amorphous ternary oxide containing indium and zinc in a mole ratio of 5 to 1, O atom (bonded to 1 In and 3 Zn; 2.80 Å from the defect) at interstitial H (charge -1; as H on metal; nearest metals Zn at 1.8 Å, In at 2.0 Å, In at 3.3 Å, In at 3.3 Å and In at 3.4 Å)
functional: r2SCAN
remark: not checked against measurements; a learned potential made the glass; usually not the lowest form at this charge; without the cell's charged background, about 0.2 eV higher per unit of positive charge; with the core hole its sign may differ
O 1s binding energy shift in the initial-state approximation, relative to the O mean in the pristine film: -0.51 eV
defect-induced initial-state shift in the O 1s binding energy of the same atom: -0.32 eV

amorphous 3:1:1 indium-gallium-zinc oxide, O atom (bonded to 3 In and 1 Zn; 3.27 Å from the defect) at interstitial H (charge -1; as a hydroxyl; nearest metals In at 2.6 Å, Zn at 2.8 Å, In at 2.8 Å, In at 2.9 Å and In at 3.0 Å)
functional: r2SCAN
remark: not checked against measurements; a learned potential made the glass; it may ionize in a larger cell; metals trap two of the electrons, and in HSE06 such forms are almost never as stable as charge +1; includes a lasting rearrangement of the glass; without the cell's charged background, about 0.2 eV higher per unit of positive charge; with the core hole its sign may differ
O 1s binding energy shift in the initial-state approximation, relative to the O mean in the pristine film: 0.28 eV
defect-induced initial-state shift in the O 1s binding energy of the same atom: -0.13 eV

amorphous 4:1:1 indium-gallium-zinc oxide, O atom (bonded to 3 In and 1 Ga; to 4 In and 1 Ga without the defect; 2.62 Å from the defect) at interstitial H (charge +1; as a hydroxyl; nearest metals Ga at 2.7 Å, In at 2.7 Å, In at 2.8 Å, In at 2.9 Å and In at 3.0 Å)
functional: r2SCAN
remark: not checked against measurements; a learned potential made the glass; includes a lasting rearrangement of the glass; without the cell's charged background, about 0.2 eV higher per unit of positive charge; with the core hole its sign may differ
O 1s binding energy shift in the initial-state approximation, relative to the O mean in the pristine film: 0.12 eV
defect-induced initial-state shift in the O 1s binding energy of the same atom: -0.34 eV

amorphous Ga-Zn oxide (Ga:Zn = 1:5), O atom (bonded to 4 Zn; 3.77 Å from the defect) at interstitial H (charge +1; as a hydroxyl; nearest metals Zn at 2.5 Å, Zn at 2.5 Å, Ga at 2.7 Å, Zn at 2.9 Å and Zn at 3.3 Å)
functional: r2SCAN
remark: not checked against measurements; a learned potential made the glass; without the cell's charged background, about 0.2 eV higher per unit of positive charge; with the core hole its sign may differ
O 1s binding energy shift in the initial-state approximation, relative to the O mean in the pristine film: -0.12 eV
defect-induced initial-state shift in the O 1s binding energy of the same atom: 0.04 eV

amorphous ternary oxide containing gallium and zinc in a mole ratio of 5 to 1, O atom (bonded to 2 Ga and 1 Zn; 3.83 Å from the defect) at interstitial H (charge -1; as H on metal; nearest metals Zn at 1.7 Å, Ga at 1.7 Å, Zn at 2.8 Å, Ga at 3.1 Å and Ga at 3.1 Å)
functional: r2SCAN
remark: not checked against measurements; a learned potential made the glass; usually not the lowest form at this charge; without the cell's charged background, about 0.2 eV higher per unit of positive charge; with the core hole its sign may differ
O 1s binding energy shift in the initial-state approximation, relative to the O mean in the pristine film: -0.42 eV
defect-induced initial-state shift in the O 1s binding energy of the same atom: -0.05 eV

amorphous In-Ga-Zn oxide (In:Ga:Zn = 1:4:1), O atom (neighbours Ga at 1.92 Å (which has 4 O), Zn at 1.95 Å (4 O), Ga at 2.00 Å (5 O), Ga at 2.01 Å (4 O); 2.87 Å from the defect) at an O vacancy (charge 0; the missing O was bonded to 2 Ga; nearest metals Ga at 1.7 Å, Ga at 1.7 Å, Zn at 2.7 Å, Ga at 2.9 Å and Zn at 3.1 Å)
functional: r2SCAN
remark: not checked against measurements; a learned potential made the glass; with the core hole its sign may differ
O 1s binding energy shift in the initial-state approximation, relative to the O mean in the pristine film: 0.72 eV
defect-induced initial-state shift in the O 1s binding energy of the same atom: 0.40 eV

amorphous In-Zn oxide (In:Zn = 1:5), O atom (bonded to 1 In and 3 Zn; to 1 In and 2 Zn without the defect; 2.98 Å from the defect) at an O vacancy (charge 0; the missing O was bonded to 2 In and 2 Zn; nearest metals In at 1.7 Å, Zn at 1.9 Å, Zn at 2.1 Å, In at 2.9 Å and Zn at 3.2 Å)
functional: r2SCAN
remark: not checked against measurements; a learned potential made the glass; it may ionize in a larger cell; with the core hole its sign may differ
O 1s binding energy shift in the initial-state approximation, relative to the O mean in the pristine film: -0.02 eV
defect-induced initial-state shift in the O 1s binding energy of the same atom: 0.40 eV

amorphous ternary oxide containing gallium and zinc in a mole ratio of 2 to 1, O atom (neighbours Ga at 1.81 Å (which has 4 O), Ga at 1.91 Å (5 O), Zn at 1.93 Å (4 O); 3.1 Å from the defect) at interstitial H (charge -1; as H on metal; nearest metals Ga at 1.6 Å, Zn at 1.8 Å, Zn at 3.0 Å, Ga at 3.4 Å and Ga at 3.4 Å)
functional: r2SCAN
remark: not checked against measurements; a learned potential made the glass; usually not the lowest form at this charge; without the cell's charged background, about 0.2 eV higher per unit of positive charge; with the core hole its sign may differ
O 1s binding energy shift in the initial-state approximation, relative to the O mean in the pristine film: -0.39 eV
defect-induced initial-state shift in the O 1s binding energy of the same atom: -0.64 eV